DFT results

| crystal | symmetry | theory | ΔHf [eV/atom] |
|---|---|---|---|
| AgLiGeO2 | P21/c, no. 14 | r²SCAN | -1.49 |
| HfCu3O5 | C2, no. 5 | r²SCAN | -1.70 |